DFT results

the gas-phase ligand exchange GaH(CH3)2 + BH3 → GaH2(CH3) + BH2CH3
functional: ωB97X-D3(BJ)
distance between the newly bonded Ga and H atoms in the first product: 1.57 Å
Mayer bond order of the new Ga-H bond in the first product: 0.95
partial atomic charge (Hirshfeld) on Ga in product 1: 0.43 e
d(B–C) of the new bond in the second product: 1.56 Å
second-product Mayer bond order for the newly created B–C bond: 1.16
net charge on B in the second product from Hirshfeld population analysis: 0.18 e

homogeneous gas reaction in which GaHF2 and BH3 swap ligands to yield GaH2F and BH2F
functional: ωB97X-D3(BJ)
distance between the newly bonded Ga and H atoms in the first product: 1.55 Å
Mayer bond order of the new Ga-H bond in the first product: 0.96
partial atomic charge (Hirshfeld) on Ga in product 1: 0.54 e
d(B–F) of the new bond in the second product: 1.32 Å
second-product Mayer bond order for the newly created B–F bond: 1.21
net charge on B in the second product from Hirshfeld population analysis: 0.26 e